crystal, system, method, remark, result
"t-HfO2 (100) slab in vacuum (P42/nmc, 8 cation layers)", "indexed on a 3.6 × 3.6 × 5.2 Å cell, 2×1 cell, bare", r2SCAN+rVV10, not checked against measurements; it may have no barrier to the lower form; only metastable, "d_1,2 (cation layers numbered from the higher-E_vac surface) 1.612 Å; d_2,3 (cation layers numbered from the higher-E_vac surface) 1.918 Å; d_3,4 (cation layers numbered from the higher-E_vac surface) 1.767 Å; d_4,5 (cation layers numbered from the higher-E_vac surface) 1.824 Å; d_5,6 (cation layers numbered from the higher-E_vac surface) 1.757 Å; d_6,7 (cation layers numbered from the higher-E_vac surface) 1.934 Å"
free-standing (101)-cut membrane of rutile-structured GeO2 (P42/mnm) comprising 6 cationic layers, "2×1 cell, with 6 H2O taken up on each face per 46 Å² cell", r2SCAN+rVV10, not checked against measurements, "out-of-plane distance between metal-ion layers 1 and 2, numbered from each free surface and averaged over the two 2.421 Å; out-of-plane distance between metal-ion layers 2 and 3, numbered from each free surface and averaged over the two 2.406 Å; out-of-plane distance between metal-ion layers 3 and 4, numbered from each free surface and averaged over the two 2.408 Å"